First-principles data

| Formula | Space group | Functional | Result |
|---|---|---|---|
| AlRb2F6 | P-3m1 | PBEsol | density of states within about 0.2 eV of the Fermi energy 1.613 states/eV per atom; G_H 11.18 GPa; Hill Young's modulus E_H 29.30 GPa; single-crystal elastic constant C11 48.08 GPa; single-crystal elastic constant C12 20.23 GPa; single-crystal elastic constant C13 16.79 GPa |
| Ga2InSc2N5 | C2/m | PBEsol | static dielectric constant ε_0 73 |
| In2Al2As3Bi | Amm2 | r2SCAN | atomic volume 28 Å3/atom |
| BiCa4Te2I | I4/mmm | r2SCAN | a-axis lattice constant 6.416 Å; lattice constant c 13.04 Å; density ρ 4.650 g/cm3; nearest-neighbor distance averaged over all atoms 3.159 Å |